Calculated properties

Calculations on a SrZn₂Si₂(010) slab in Imm2 (6.6 Å thick layer) with LDA (remark: doubtful: it includes the strain energy of another functional's geometry) yield a specific surface energy of 0.9 J m⁻². Calculations on the (010) surface of SnSi2Ge3 in Imm2 (6.1 Å film, hydrogen-capped) with HSE06@PBE yield a computed band-gap energy of 1.6 eV. With PBEsol, we obtain for a neutral Ga vacancy defect (Vac_Ga) in Sc₂YGaN₄ in Pmmm (cell size N_atoms = 32) (remark: doubtful: the moment doesn't fit the electron count, so bands are partly filled on this k-mesh) a total magnetic moment per cell of 1.888 Bohr magnetons and a largest local spin magnetic moment μ_spin of 0.174 Bohr magnetons. Calculations on a nanosheet of PbSb₂Te₄ in R3̄m (1-layer slab) with r2SCAN+rVV10 yield an electron affinity of 4.3 eV. With PBE, we obtain for Pd3PtGe4 in Pm (remark: doubtful: it includes the strain energy of another functional's geometry) a ΔE_f of -0.4 eV atom⁻¹. Calculations on a K₂PdO₂(010) slab in Immm (10.5 Å thick layer) with LDA yield an ionization potential of 2.4 eV. Calculations on the (001) surface of MnAu2 in I4/mmm (4.3 Å film) with PBEsol yield a near-Fermi-level density of states (DOS, window half-width ≈ 0.2 eV) of 0.420 states/eV per atom, a spin polarisation near the Fermi level of -23.43 % and a largest local spin magnetic moment μ_spin of 3.965 Bohr magnetons. Calculations on Ti substituting for Y (Ti_Y) in LaYAl₂O₆ in R32 (1 out of 4) with PBE yield a lattice constant a of 5.341 Å, a c-axis length of 13.03 Å, a ⟨d⟩ from the doped site to its 3 NNs of 2.060 Å and a lattice volume change on a per-atom basis of -0.557 %. Calculations on a slab cut parallel to the (112̄0) plane of cesium hexafluorobismuthate (CsBiF₆) (around 8 angstroms thick, outermost fluorine swapped out for bromine) with PBEsol yield an ionization potential of 7.7 eV. Calculations on Sb substituting for Mg (Sb_Mg) in rutile-type magnesium fluoride (+1.5% biaxial strain in the (001) plane, 1/8 doping) with AM05 yield a total magnetic moment per cell of 1 Bohr magnetons and a largest local spin magnetic moment μ_spin of 0.671 Bohr magnetons. Calculations on a neutral Cd-on-Hg antisite (Cd_Hg) in Cd₂HgS₂Se in P3m1 (24-site supercell, all Δμ = 0 relative to the elemental phases) with PBEsol (remark: doubtful: it includes the strain energy of another functional's geometry) yield a defect formation enthalpy ΔH_f of -0.9 eV. With vdW-DF, we obtain for a (112̄0) slab of silicon carbide (SiC) in P6̄m2 (7.7 Å thick layer) an ionization potential of 5.3 eV. When SiC (cubic, F-43m) is measured, the ionisation energy is 7 eV (photoemission threshold). Calculations on GeSi2C2Sn in P3m1 with PET-MAD-S 1.6 (machine-learned potential) yield a modulus of rigidity (Hill average) of 77.41 GPa, an isotropic Young's modulus in the Voigt–Reuss–Hill (VRH) scheme of 192.2 GPa, an elastic stiffness coefficient c11 of 214.0 GPa, an elastic stiffness coefficient c12 of 68.09 GPa, an elastic stiffness coefficient c13 of 65.67 GPa and an elastic stiffness coefficient c33 of 302.1 GPa. Calculations on InAuS₃ in Cc with PBEsol (remark: doubtful) yield a m_h* (harmonic average over directions) of 1.500 mₑ. Calculations on H2CdO2 in P-3m1 with PBEsol+D3(BJ) yield a m_e* of 0.30 mₑ. Calculations on a θ-tantalum nitride(112̄0) slab (4.4 Å thick layer) with r2SCAN+SOC (remark: doubtful: it includes the strain energy of another functional's geometry) yield a specific surface energy of 3.5 J m⁻². With r2SCAN, we obtain for a W₃MoSi₈(010) slab in Immm (7.9 Å thick layer) a work function Φ of 4.6 eV. With PBEsol, we obtain for an Al₂AsBi(112̄0) slab in P3m1 (4.2 Å thick layer) a mean nearest-neighbour (NN) spacing of 2.489 Å, a slab thickness between the outermost nuclei of 3.127 Å and a closest atom–atom distance of 2.412 Å. With PBEsol, we obtain for In3AlGa2P3As3 in Cm a volume per atom of 24 A^3/atom. Calculations on the (11-20) surface of ZrTiN2 in R-3m (9.3 Å film) with PBE (remark: doubtful: it includes the strain energy of another functional's geometry) yield a specific surface energy of 2.6 J m⁻². With PBE, we obtain for CoAg2Cu in P4mm a near-Fermi-level density of states (DOS, window half-width ≈ 0.2 eV) of 0.802 states/eV per atom, an average electron speed at the Fermi level of 3.064 10⁵ m/s, a spin polarisation near the Fermi level of -69.54 % and a largest local spin magnetic moment μ_spin of 1.634 Bohr magnetons. With PBE, we obtain for CoAgAl in P3m1 a ΔE_f of 0.1 eV atom⁻¹. Calculations on SnC in R3m with r2SCAN yield a near-Fermi-level density of states (DOS, window half-width ≈ 0.4 eV) of 0.061 states/eV per atom. Calculations on a slab cut parallel to the (111) plane of magnesium germanide (Mg₂Ge) (~11 Å thick) with PBE0@PBE yield an electron affinity of 2.3 eV.